Simulation summary

DFT-PBEsol gives a neutral N vacancy (next to 1 In and 5 Y) in YScInN3 in P4/nmm (48-atom cell) (remark: doubtful) a total spin moment per cell of 0.333 μ_B and a largest local magnetic moment (spin contribution) of 0.023 μ_B.
DFT-r2SCAN predicts that a (1 0 0) slab of TaW<sub>6</sub> in I4/mmm, no. 139 (7.9 Å film) has a γ<sub>surf</sub> of 4.30 J/m².
PBEsol+D3(BJ) predicts that Ca<sub>2</sub>AlBiO<sub>6</sub> in P2<sub>1</sub>/c, no. 14 (remark: doubtful: the result may have an error that comes from the set-up or the analysis) has a computed width of the largest electronic gap close to E<sub>F</sub> of 3.114 eV.
DFT-PBEsol predicts that an atomically thin sheet of Bi<sub>2</sub>Se<sub>2</sub>Te (remark: doubtful) has a CBM depth below vacuum of 4.56 eV.
DFT-r2SCAN predicts that the (110) surface of Sc3Pt2In in P4/mmm (9.3 Å film) has an average nearest-neighbor distance of 2.774 angstrom, a film thickness t from the outermost nuclear positions of 7.327 angstrom and a shortest interatomic contact of 2.609 angstrom.
MACE-MPA-0 (machine-learned potential) gives B-site Zn in magnesium boron nitride in P4/mmm, no. 123 (1 in 8) a substitution energy of 2.21 eV.
DFT-PBEsol gives SrPtAl<sub>2</sub>Si in I4mm, no. 107 (remark: without LO-TO splitting) a maximum zone-center phonon frequency (no LO-TO splitting) of 346 cm^-1.
TM predicts that an atomically thin sheet of W<sub>2</sub>SeTe<sub>3</sub> (remark: doubtful) has an ionization potential (IP) of 4.98 eV.
DFT-r2SCAN predicts that Sc-site Nb (4-fold site) in Sc<sub>2</sub>CrC<sub>2</sub> in C2/m, no. 12 (1 in 12) has a density of states N(E) averaged over approximately E<sub>F</sub> ± 0.4 eV of 0.540 states/eV per atom.
r2SCAN+D3(BJ) gives a sheet of 1T-NbTe2 in P-3m1 (1 layer) a density of states N(E) averaged over approximately E<sub>F</sub> ± 0.2 eV of 0.721 states/eV per atom.
DFT-HSE06 predicts that Mg substituting for Zn in ZnN6 in C2 (1 in 6) (remark: doubtful: the cell isn't fully relaxed) has a computed width of the largest electronic gap close to E<sub>F</sub> of 5.238 eV and a computed energy separation between the highest filled and lowest empty states of 5.238 eV.
DFT-PBEsol gives Cs2KRhCl6 in Fm-3m an orientationally averaged effective hole mass (harmonic average) of 3.566 m_e, an arithmetic mean of the Voigt and Reuss shear moduli of 10.17 GPa, a Hill-averaged Young's modulus of 26.32 GPa, a C<sub>11</sub> of 48.94 GPa and a C<sub>12</sub> of 7.54 GPa.
DFT-HSE06 gives a (110) surface slab of Co<sub>2</sub>PtNi<sub>2</sub> (about 7 Å thick (on the ordered crystal's own axes), with Pd for the outermost Pt) (remark: doubtful: the cells may be in different spin or electronic states, so their differences needn't come from the stated change) an E<sub>vac</sub> − E<sub>F</sub> of 4.28 eV.
SOGGA11-X gives Pt-site Mo in pyrite platinum pernitride (1 in 16) (remark: doubtful: the moment doesn't fit the electron count, so bands are partly filled on this k-mesh) a computed width of the largest electronic gap close to E<sub>F</sub> of 2.196 eV, a computed energy separation between the highest filled and lowest empty states of 0.000 eV, a total spin moment per cell of 2.75 μ_B and a largest local magnetic moment (spin contribution) of 2.399 μ_B.
DFT-PBEsol gives a (1 1 0) slab of RbSb<sub>2</sub> in C2/m, no. 12 (8.0 Å film) a γ<sub>surf</sub> of 0.32 J/m².
DFT-PBEsol gives a (11-20) slab of ScVO<sub>3</sub> in R-3, no. 148 (7.7 Å film) a total magnetic moment per atom of 0.40 Bohr magnetons per atom.
DFT-r2SCAN predicts that a neutral Au-site vacancy in La<sub>2</sub>AuZnSi<sub>2</sub> in P-6m2, no. 187 (24-atom cell, from the pure elements) has an E<sub>form</sub> of 2.17 eV.
DFT-PBEsol predicts that CaFe2SiP in I4mm (remark: without LO-TO splitting) has a maximum zone-center phonon frequency (no LO-TO splitting) of 424 cm^-1.
DFT-PBEsol predicts that Ba<sub>4</sub>ZnCdAs<sub>2</sub>Sb<sub>2</sub> in Cm, no. 8 has a ΔH<sub>f</sub> of -0.91 eV/atom.
HISS+SOC predicts that Cs<sub>2</sub>GeBr<sub>6</sub> in Fm-3m, no. 225 has an effective mass of electrons of 0.50 m_e.
DFT-r2SCAN gives Ru<sub>3</sub>Co<sub>3</sub>CuNi in Pmm2, no. 25 a total magnetic moment per atom of 0.99 Bohr magnetons per atom.
HSEsol predicts that the (010) surface of V11Cr in Cmmm (12.5 Å film) has a density of states N(E) averaged over approximately E<sub>F</sub> ± 0.2 eV of 1.138 states/eV per atom.
DFT-PBEsol predicts that Ga substituting for Co (site 1 of 2) in Co3Se4O10Cl2 in C2/m (1 in 6) has a total spin moment per cell of 14 μ_B and a largest local magnetic moment (spin contribution) of 2.453 μ_B.
DFT-r2SCAN gives HfTaNbWC4 in Cm a ΔH<sub>f</sub> of -0.63 eV/atom.
HSE12 gives a (100) surface slab of Pd<sub>4</sub>AgSn (about 8 Å thick (on the ordered crystal's own axes), with Au for the outermost Pd) a computed electronic band gap of 0.00 eV.
DFT-r2SCAN predicts that Ti<sub>3</sub>Ru in Immm, no. 71 has a density of states N(E) averaged over approximately E<sub>F</sub> ± 0.2 eV of 1.006 states/eV per atom and an average v<sub>F</sub> of 2.734 10⁵ m/s.
DFT-HSE06 predicts that La-site Ca in LaZnSbS in R-3m, no. 166 (1 in 8) has a computed width of the largest electronic gap close to E<sub>F</sub> of 0.277 eV and a computed energy separation between the highest filled and lowest empty states of 0.000 eV.
DFT-HSE06 predicts that Au<sub>3</sub>In<sub>3</sub>Sn in R-3, no. 148 (remark: doubtful: it includes the strain energy of another functional's geometry) has a ΔH<sub>f</sub> of -0.11 eV/atom.
DFT (LDA) gives a (110) surface slab of KNa<sub>2</sub>P (about 8 Å thick (on the ordered crystal's own axes), with Li for the outermost Na) a CBM depth below vacuum of 2.62 eV.
WC gives CoCuAl<sub>6</sub> in Pmmm, no. 47 a density of states N(E) averaged over approximately E<sub>F</sub> ± 0.4 eV of 0.453 states/eV per atom.
r2SCAN+D3(BJ) predicts that a neutral Ti vacancy in TiTa2Nb3C3 in R3 (36-atom cell) has a density of states N(E) averaged over approximately E<sub>F</sub> ± 0.4 eV of 0.521 states/eV per atom.
MS1 predicts that NpIr2Si2 in P4/nmm (remark: not the ground state) has a density of states N(E) averaged over approximately E<sub>F</sub> ± 0.4 eV of 0.894 states/eV per atom, an electron spin polarization in an energy window around E<sub>F</sub> of 45.07 % and a largest local magnetic moment (spin contribution) of 3.376 μ_B.